DFT results

one Na atom on free-standing monolayer 1T-PtS2 with two S vacancies, one in each face and as close as they can be | rev-vdW-DF2 on r2SCAN+rVV10 geometries (remark: the same calculation in r2SCAN+rVV10 missed its lab check; the empty opening is metastable) | binding energy at the global-minimum site with respect to the free atom, positive if bound 2.56 eV | ΔETS for atom permeation, referenced to the gas-phase atom -0.06 eV | relative energy of the deepest site (zero: adatom on pristine sheet) -0.87 eV | transition-state energy of through-layer migration, adatom on the pristine layer as reference 1.63 eV
one Li atom on free-standing graphene with a divacancy whose 4 rim atoms are replaced by O | rev-vdW-DF2 on r2SCAN+rVV10 geometries (remark: the same calculation in r2SCAN+rVV10 missed its lab check) | binding energy at the global-minimum site with respect to the free atom, positive if bound 2.69 eV | relative energy of the deepest site (zero: adatom on pristine sheet) -1.38 eV
one Sb atom on free-standing monolayer 1H-MoS2 with O in place of one S of the upper face | HSE06+rVV10 on r2SCAN+rVV10 geometries (remark: the same calculation in r2SCAN+rVV10 missed its lab check) | binding energy at the global-minimum site with respect to the free atom, positive if bound 0.42 eV | ΔETS for atom permeation, referenced to the gas-phase atom 5.04 eV | relative energy of the deepest site (zero: adatom on pristine sheet) -0.12 eV | transition-state energy of through-layer migration, adatom on the pristine layer as reference 5.35 eV
single Pd atom on freestanding pristine monolayer InSe | HSE06+rVV10 on r2SCAN+rVV10 geometries (remark: the same calculation in r2SCAN+rVV10 missed its lab check) | binding energy at the global-minimum site with respect to the free atom, positive if bound 3.71 eV | ΔETS for atom permeation, referenced to the gas-phase atom -2.40 eV
one In atom on suspended single-layer 1H-WSe₂ with two adjacent Se2 double vacancies, each an empty column | RPBE on r2SCAN+rVV10 geometries (remark: the same calculation in r2SCAN+rVV10 missed its lab check) | binding energy at the global-minimum site with respect to the free atom, positive if bound 1.70 eV | relative energy of the deepest site (zero: adatom on pristine sheet) -1.60 eV
one Y atom on free-standing pristine monolayer 1T-PtSe2 | HSE06+rVV10 on r2SCAN+rVV10 geometries (remark: the same calculation in r2SCAN+rVV10 missed its lab check) | binding energy at the global-minimum site with respect to the free atom, positive if bound 6.05 eV
lone Mo atom on free-standing graphene with a V3 trivacancy | rev-vdW-DF2 on r2SCAN+rVV10 geometries (remark: the same calculation in r2SCAN+rVV10 missed its lab check) | binding energy at the global-minimum site with respect to the free atom, positive if bound 8.18 eV | relative energy of the deepest site (zero: adatom on pristine sheet) -7.83 eV
single Ru atom on freestanding 1T-TiS₂ monolayer with two S vacancies at nearest sites on opposite faces | r2SCAN+rVV10 (remark: this method missed its lab check; includes a lasting relaxation of the sheet; the empty opening is metastable) | binding energy at the global-minimum site with respect to the free atom, positive if bound 5.17 eV | ΔETS for atom permeation, referenced to the gas-phase atom -4.32 eV | formation energy at the most stable site, referenced to bulk Ru 1.50 eV | E_f of the penetration transition state (μ_Ru = bulk Ru) 2.35 eV | relative energy of the deepest site (zero: adatom on pristine sheet) -0.22 eV | transition-state energy of through-layer migration, adatom on the pristine layer as reference 0.63 eV
Cu/1T-PtSe₂ monolayer with one upper-face Se monovacancy (one Cu atom, no substrate) | rev-vdW-DF2 on r2SCAN+rVV10 geometries (remark: the same calculation in r2SCAN+rVV10 missed its lab check) | binding energy at the global-minimum site with respect to the free atom, positive if bound 3.22 eV | relative energy of the deepest site (zero: adatom on pristine sheet) -1.49 eV
cubic Cu in No. 225, Ag-C pair (Ag on Cu's site and interstitial C), 108-site supercell, pair separation 3.06 Å, 3 common host neighbors, C coordinated by 6 Cu | PBEsol on rescaled r2SCAN geometries (remark: not checked against measurements) | binding energy (positive for attraction) 0.081 eV
one niobium atom on an unsupported, defect-free monolayer of 1T-TiS₂ | RPBE on r2SCAN+rVV10 geometries (remark: the same calculation in r2SCAN+rVV10 missed its lab check; a lower state that displaces an atom of the sheet isn't counted) | binding energy at the global-minimum site with respect to the free atom, positive if bound 5.98 eV
one In atom on free-standing graphene with a six-atom hole (one ring) whose 6 rim atoms are replaced by N | r2SCAN+rVV10 (remark: this method missed its lab check) | binding energy at the global-minimum site with respect to the free atom, positive if bound 3.96 eV | ΔETS for atom permeation, referenced to the gas-phase atom -3.65 eV | formation energy at the most stable site, referenced to bulk In -1.32 eV | E_f of the penetration transition state (μ_In = bulk In) -1.01 eV | relative energy of the deepest site (zero: adatom on pristine sheet) -3.02 eV | transition-state energy of through-layer migration, adatom on the pristine layer as reference -2.71 eV